First-principles data

rubidium mercury indium telluride RbHg2InTe4 (#23), neutral Rb vacancy, 32-atom cell, from the pure elements by hybrid DFT (HSE06) (remark: doubtful: it includes the strain energy of another functional's geometry) → defect formation energy 3.8 eV
Sn4GeSi3 (#38), Ge-site Pb, 1 in 4 by r2SCAN+rVV10 → substitution energy 0.8 eV
Mn2Al3Si2 (Cm), (010) surface, 6.0 Å film by DFT-PBEsol → density of states within about 0.2 eV of the Fermi level 0.425 states/eV per atom, spin polarisation near the Fermi level -63.25 %, largest spin moment on one atom 2.346 μB
K2CuCoH6, (11-20) film, about 11 Å thick (on the ordered crystal's own axes), with Br for the outermost H by DFT (r2SCAN) → ionization potential 5.7 eV
potassium gold telluride KAuTe2 (#127), Te-site Sb, 1 in 16 by DFT (LDA) (remark: doubtful) → theoretical widest gap near the Fermi level 0.352 eV
BaZrPd2Sb2 (P-3m1), (11-20) surface, 9.1 Å film by WC (remark: doubtful) → work function 3.3 eV
TaNb6Ru7 (C2/m) by DFT (r2SCAN) → volume 16 Å³ per atom
palladium bismuth selenide PdBiSe (#156) by rev-vdW-DF2 → density of states within about 0.4 eV of the Fermi level 0.458 states/eV per atom
potassium cadmium tin sulfide K2CdSnS4 (#82), (100) slab, 18.1 Å film by DFT (r2SCAN) → surface energy 0.3 J/m²
intermetallic TaV3Pt12 (#42) by DFT-PBEsol → volume 15 Å³ per atom
B2Al3In3Sb4As4 (C2) by DFT (r2SCAN) → energy of formation -0.1 eV per atom
Cd3ZnS2Se2 (Amm2), (010) surface, 5.3 Å film by TASK → electron affinity 2.7 eV
ZnCd2SeTe2(100) surface (#119), 6.6 Å film by DFT-PBEsol → theoretical band gap 1.4 eV
Zn3Cd4S4Se3 (#160), neutral Cd vacancy (site 1 of 4), 42-atom cell, from the pure elements by DFT-PBEsol → defect formation energy 3.6 eV
IrSr3C3P2N (#6) by DFT-PBEsol → volume 21 Å³ per atom
intermetallic NbMo7 (#123), Mo-site Ti (site 1 of 4), 1 in 28 by hybrid DFT (HSE06) → density of states within about 0.4 eV of the Fermi level 0.394 states/eV per atom
intermetallic BaAl2Sn2(100) surface (#129), 5.1 Å film by DFT-PBEsol → surface energy 0.6 J/m²
intermetallic Sc2CuGa2(010) surface (#12), 8.2 Å film by DFT (r2SCAN) → work function 3.9 eV
sodium manganese oxide NaMn3O6 (#12) by r2SCAN+rVV10 (remark: doubtful: the run may have ended in a false, metastable or unconverged electronic or spin state) → largest spin moment on one atom 2.379 μB
intermetallic ErRu2Sn (#139) by hybrid DFT (HSE06) → volume 17 Å³ per atom
indium bismuth oxide InBiO4 (#13), neutral O vacancy (next to 2 Bi and 1 In), 24-atom cell, from the pure elements by SevenNet-l3i5+D3(BJ) (machine-learned potential) → defect formation energy 1.7 eV
palladium telluride PdTe (#160), (11-20) slab, 22.1 Å film by hybrid DFT (HSE06) → theoretical band gap 0.0 eV [expt.: bulk PdTe (NiAs type, P63/mmc): band gap 0 eV (a metal, no gap)]
strontium palladium bismuth antimonide Sr4Pd8Bi3Sb (#42) by DFT (r2SCAN) → volume 24 Å³ per atom
Zn2SiO5 (#8) by hybrid DFT (HSE06) → theoretical widest gap near the Fermi level 4.160 eV, theoretical gap between filled and empty levels 4.160 eV